Calculated properties

gaseous SiBr(NMe2) (name: bromo(dimethylamido)silicon) was studied in binary-encounter-Bethe (BEB) theory on Hartree-Fock orbitals with an ωB97M-V threshold (remark: not checked against measurements), where its electron-impact ionization rate coefficient (Maxwellian electrons, kT = 2 eV) equals 5.5e-16 m³/s, its electron-impact ionization rate coefficient (Maxwellian electrons, kT = 3 eV) equals 4e-15 m³/s, its electron-impact ionization rate coefficient (Maxwellian electrons, kT = 5 eV) equals 2.3e-14 m³/s and its electron-impact ionization rate coefficient (Maxwellian electrons, kT = 10 eV) equals 1.1e-13 m³/s.

the gas-phase dissociation MoCl3(NH2) → MoCl3 + NH2 was studied in CCSD(T)//ωB97X-D3(BJ) (remark: not checked against measurements), where its bond dissociation energy at 0 K equals 3.07 eV.

Within transition-state theory on r2SCAN+rVV10, MoF6 adsorbed on amorphous Si3N4 with 4.3 NH2 and 4.3 NH per nm² (1.16 nm² cell, gas at 10 Pa) (remark: not checked against measurements; one patch of a glass that a learned potential made; the slab has a lower form) is found to have a log10 of the equilibrium fractional coverage by the intact molecule, ignoring reactions (250 °C) of -2.8.

Within r2SCAN+rVV10, a slab model of the tetragonal ZrO2 (112) surface (P42/nmc, free-standing, 8 cation layers) (top and bottom surfaces each with 5 H2O added per 37 Å², Miller indices of the 3.6 × 3.6 × 5.2 Å cell) (remark: not checked against measurements; it may have no barrier to the lower form; some molecules are loosely bound and turn easily; sensitive to the arrangement of H; only metastable; the k-mesh can miss a band edge) is found to have an electron affinity (from the bulk band edge, mean of both faces) of 1.43 eV.

Within ωB97M-V//ωB97X-D3(BJ), SiHF2I⁺ → I⁺ + SiHF2 in the gas phase (remark: not checked against measurements) is found to have a dissociation energy at 0 K of 3.71 eV.

Within RPBE on rescaled PBEsol geometries, a free-standing 1.27 nm thick (100) film of CoAl (cobalt aluminide) (Pm-3m) (9-atomic-layer slab, Al termination on both surfaces, 300 K, current ∥ [011]) (remark: not checked against measurements) is found to have a ballistic conductance per width of 9.31 G₀/nm, a ballistic conductance per cross-sectional area of 0.558 ×10¹⁵ S/m², a ratio to the bulk's ballistic conductance per area of 1.33, a ratio to the bulk's conductivity (at the same constant relaxation time) of 1.35 and a share of the ballistic conductance in the majority spin channel of 79 %.

Within DFT (r2SCAN), a substitutional Fe impurity at the Ti site (FeTi) in TiAl3 (titanium trialuminide) (I4/mmm) (element-rich limits at μi = μi(pure element) or where a vacancy formation energy reaches zero, other compounds neglected) (remark: not checked against measurements) is found to have a solution energy (Ti-rich, Fe from bulk Fe) of 1.49 eV and a solution energy (Al-rich, Fe from bulk Fe) of -0.26 eV.

the gas-phase oxidative addition of N2H4 to CuCl to form Cu(NH2)2Cl was studied in PW6B95-D3(BJ)//ωB97X-D3(BJ) (remark: the same calculation in ωB97M-V missed its lab check on transition metals' reaction enthalpies; spin-contaminated), where its reaction enthalpy at 298 K equals -18.4 kJ/mol.

polar orthorhombic (Pca21) ZrO2 with Ba on 6.25% of the cation sites and compensating vacancies on 3.12% of the O sites (stress-free, one quasi-random Zr30Ba2O62 cell, single domain, axis 1 the long one and 3 along the polarization as counted from fluorite) was studied in DFT-LDA (remark: not checked against measurements), where its elastic constant C44 equals 82 GPa, its elastic constant C55 equals 79 GPa and its elastic constant C66 equals 102 GPa.

The reaction Al* + 3 F* + CH4(g) → Al vacancy + AlF2(CH3)(g) + HF(g) at a top Al atom (originally bonded to 3 O and 3 F) on (0001) surface of fluorinated α-Al2O3, 15.3 F atoms/nm² (lateral cell area of 1.37 nm²) was studied in ωB97M-V//r2SCAN+rVV10 (remark: r2SCAN+rVV10 missed its lab check on which materials etch), where its overall reaction energy per atom removed equals 6.36 eV.

an Sn atom inserted into amorphous Al2O3 (charge state q = +3, lowest-energy site per supercell, averaged over supercells) was studied in DFT (r2SCAN) (remark: a learned potential made the glass), where its Bader charge of Sn equals 1.94 e and its net spin moment equals 1 μB.

The B step (close-packed, with a triangular microfacet) on the (111) surface of Al (aluminum) (Fm-3m) (no reconstruction, monolayer-high) was studied in r2SCAN+rVV10 on rescaled PBEsol geometries (remark: this method missed its lab check), where its step formation energy per length (extrapolated to an isolated step from terraces 5.7 to 15.6 Å wide) equals 98.0 meV/Å.

Within DFT (r2SCAN), monoclinic (P21/c) ZrO2 with Sc on 3.12% of the cation sites and Cl on 1.56% of the anion sites (stress-free, one quasi-random Zr31ScO63Cl cell) is found to have a mean static permittivity (at fixed strain) of 20.6, a lowest principal static permittivity (at fixed strain) of 16.9, a middle principal static permittivity (at fixed strain) of 21.7 and a highest principal static permittivity (at fixed strain) of 23.2.

Within DFT (PBEsol), Pd at the Cu(111)/α-quartz SiO2(0001) coincidence interface with O-terminated SiO2 (one impurity atom per 0.66 nm², near-coincidence match of 4:1 surface cells, in-plane rotation 0°, misfit accommodated by straining SiO2 2.8% and 2.8%) (remark: the same calculation in r2SCAN missed its lab check; an idealized interface, with no sites tried inside the SiO2; the fracture surfaces are metastable; the conductor would break within itself first; the bare oxygen-rich face may have a lower form) is found to have a Rice-Wang change in the work of separation per solute atom (negative if embrittling) (solute on the Cu fracture surface) of -0.25 eV.

Within harmonic transition-state theory on rev-vdW-DF2, dissociation of adsorbed TaF2 into TaF* and F* on Si-terminated TaSi2(10-12) (remark: this method missed its lab check on barriers) is found to have a log10 of the forward rate constant in s⁻¹ (200 °C) of 10.5, a log10 of the forward rate constant in s⁻¹ (300 °C) of 10.8, a log10 of the forward rate constant in s⁻¹ (400 °C) of 11.0 and a log10 of the backward rate constant in s⁻¹ (300 °C, per site at unit coverages) of 10.0.

BF/W(110) was studied in rev-vdW-DF2 (remark: this method missed its lab check), where its formation energy (against BH3(g), HF(g) and H2(g)) equals -2.83 eV.